Crystal, Space group, Case, Theory, Remark, Result
the gas-phase protolysis Ni(CH2CHCH2)Cp + PH3 → Ni(PH2)Cp + CH3CHCH2, -, -, PBE0-D3(BJ)//ωB97X-D3(BJ), the same calculation in ωB97M-V missed its lab check on transition metals' reaction enthalpies, reaction enthalpy ΔHr (298 K) 27.3 kJ/mol
N migration toward the Sc-terminated (010) face of ScSi from below, -, "axes c < a < b, 1.7 N atoms/nm², from its most stable site 2.15 to 4.3 Å deep to that up to 2.15 Å deep", BEEF-vdW on rescaled rev-vdW-DF2 geometries, "not checked against measurements; run without spin, though it may be magnetic", "effective barrier for the overall process, ZPE not included 1.00 eV"
wurtzite GaN, P63mc, "B on Ga's site next to interstitial N, charge +3, Cs symmetry, local vibrational mode: the 11th highest of 13, in a phonon gap", r2SCAN, -, fraction of the mode's kinetic energy on an N atom 1.32 Å from the defect N (larger fraction of 2 such atoms) 0.17; kinetic energy distribution (KED) fraction of the mode for N at 1.32 Å from the defect N (lower-share atom of 2) 0.16; KE(defect N)/KE(mode) 0.14; fractional contribution to the kinetic energy of the mode from one nitrogen atom located 1.46 Å from the defect boron 0.10; KE(defect B)/KE(mode) 0.09; fraction of the mode's kinetic energy on a nearby Ga atom 0.04
InP, F-43m, "P vacancy at the In core of the 90° Shockley partial, Burgers vector 1/6⟨112⟩, line along ⟨110⟩, glide plane (111), core structure: glide set, with the double-period reconstruction, one defect per 16.7 Å of line", r2SCAN, "not checked against measurements; includes the potential of a charged line, which depends on the cell", (+1/0) transition level above the bulk valence band maximum for the defect at the dislocation core 0.97 eV
a-HfAl2O5, -, "reaction Hf-O + NH3 → Hf-NH2 + H-O of one molecule with one Hf-O bond, lowest found in a search over such bonds", PBE0-D3(BJ) on r2SCAN+rVV10 geometries, the same calculation in r2SCAN+rVV10 missed its lab check on reaction energies; a learned potential made the glass; the search is unsure in glasses with a metal, "reaction energy ΔE referenced to the isolated molecule and the bare glass, negative if favorable -0.58 eV"
bare Ni(111), -, "ordered monolayer of the thiol C11H25NS (R-SH → RS* + ½ H2, R = 11-aminoundecyl), 5.5 molecules per nm², 2 per cell", rev-vdW-DF2, -, count of tail torsion angles in the gauche state 0 per cell; average number of bonds formed with the substrate 3 per molecule; mean S_ads–Ni_surf bond length 2.28 Å
Si2N2O, Cmc21, "Co on Si's site, charge 0, spin 5/2, about C1 symmetry, nucleus: Co with 1 O at 1.78 Å and 3 N at 1.81 to 1.84 Å, part of the defect and with the most spin", DD-PBE0 on HSE06 geometries, "transition-metal guests' couplings missed their lab check; the orbital term is left out, and may be large", A_iso(⁵⁹Co) -143 MHz; axial hyperfine interaction constant b for Co-59 (A∥ = a + 2b) -7.46 MHz
amorphous HfO2 with 6.7 OH per nm², -, "recoil ejection of Hf from the surface, kick along the outward normal to the Hf atom, which has 7 Hf-O bonds to the surface and lies 4.27 Å below the highest atom, 1.19 nm² cell at 0 K, one trajectory after a recoil of 27.55 eV, the departing fragment being the kicked atoms with any ligands that hung on them, less any that have broken away", r2SCAN molecular dynamics, a learned potential made the glass, out-of-plane kinetic energy of the departing fragment at 10.3 fs 25.59 eV; out-of-plane kinetic energy of the departing fragment at 19.3 fs 23.03 eV; out-of-plane kinetic energy of the departing fragment at 29.8 fs 20.56 eV; out-of-plane kinetic energy of the departing fragment at 40.3 fs 18.27 eV; out-of-plane kinetic energy of the departing fragment at 52.3 fs 15.83 eV; out-of-plane kinetic energy of the departing fragment at 65.8 fs 13.24 eV
bare Rh(111), -, "band of the W-Cl stretch of Cl bonded to W (one mode per cell) at the reacting site after the step WCl5 → WCl4* + Cl*, 1.0 nm² cell", PBEsol, such values missed their lab check in r2SCAN+rVV10; the product may have lower forms, harmonic normal-mode frequency 369 1/cm
H_O (one H on an O site) in amorphous Al-Sn-Zn oxide with Al:Sn:Zn = 1:2:4, -, "6 sampled sites that can trap electrons, Fermi level at the conduction band minimum", r2SCAN, a learned potential made the glass; not checked against measurements, fraction of sites for which q = +1 is the stable charge state 100 %
cobalt on Ni sites in the NiAl(110) / Si-terminated 3C-SiC(111) coincidence interface, -, "one solute atom per 1.16 nm², matched at 10:14 surface cells, rotated by 10.9°, SiC strained by 1.4% and -0.6%", r2SCAN, "not checked against measurements; an idealized interface, with no sites tried inside the SiC; includes a transfer of charge that parted faces wouldn't have", surface segregation energy from a substitutional site in bulk NiAl to the SiC fracture surface (negative if favorable) 1.24 eV
amorphous Ga-Zn-O with Ga:Zn = 1:5, -, "Zn atom (with a share of the trapped electrons; neighbours O at 1.96, 1.98 and 2.23 Å; nearest metal Zn at 2.42 Å; 2.22 Å from the defect) at interstitial H (charge -1; as a hydroxyl; nearest metals Zn at 2.2 Å, Zn at 2.3 Å, Zn at 2.3 Å, Zn at 2.4 Å and Zn at 2.5 Å)", r2SCAN, "such values missed their lab check; a learned potential made the glass; it may ionize in a larger cell; metals trap two of the electrons, and in HSE06 such forms are almost never as stable as charge +1", zinc-67 quadrupolar coupling C_Q 25.8 MHz; electric field gradient asymmetry parameter 0.73
SiH2Cl2 adsorbed on Si-terminated Mo3Si(110) precovered with 5.9 I per nm², -, 1.35 nm² cell, rev-vdW-DF2, this method missed its lab check on clean surfaces; an adsorbed state may be short-lived; it binds differently on the clean surface, coverage-induced change in adsorption energy from the clean surface (positive if weaker) 1.30 eV
O vacancy near the interface of HfO2/SiO2 on Si(001) (model 2), -, "0.6 Å into the amorphous SiO2 from interface 3, the second interface of SiO2 with HfO2, at a site bonded to 1 Hf + 1 Si", HSE06, one site in one model; one charge is only metastable; a nearby site is lower; a lower state of another sort isn't counted; this method missed its lab check; includes rebonding, "vertical charge transition level above the Si VBM (charge +2 → +1) 1.89 eV; lattice relaxation energy following the vertical +2 → +1 transition 1.90 eV; 1D configuration coordinate offset ΔQ, charge states +2/+1 10.8 amu^½ Å"
(CH3)2NNH2(a) → CH3N(CH2)NH2(a) + H(a) on Ru(0001) precovered with 2.9 trimethylenemethane/nm², -, "1.02 nm² cell, tmm: trimethylenemethane", RPBE//rev-vdW-DF2, "the barrier may be too high, as the path starts above the reactants' lowest state", "TS energy vs. gas-phase reactant 2.74 eV; change in transition-state energy from the clean surface, with both energies relative to the gas 2.53 eV"
substitutional Zn on an Hf site near the amorphous HfO2/amorphous InGaZn4O7 interface, -, "2.5 Å into the amorphous HfO2 from interface 1, at a site bonded to 7 O, Fermi level at the VBM of amorphous InGaZn4O7, against hcp Zn and hcp Hf", HISS, one site in one model; a hybrid's energy for a metal is a doubtful reference; not checked against measurements, E_form(q = +1) 7.96 eV; E_form(q = 0) 9.75 eV; E_form(q = -1) 12.06 eV; E_form(q = -2) 14.23 eV